* trigonal Cd<sub>3</sub>YLa<sub>2</sub> [#164]: DFT (PBEsol) volume 27.6 Å3/atom
* tetragonal Fe<sub>2</sub>LiSiP [#107]: DFT (PBEsol) bulk modulus K 142 GPa
* MgZn3Se4 [R3m]: PET-MAD-S 1.6+D3(BJ) (machine-learned potential) E<sub>f</sub> -1.00 eV per atom
* tetragonal Ru<sub>5</sub>NiPd<sub>2</sub> [#139]: DFT (PBEsol) bulk modulus K 289 GPa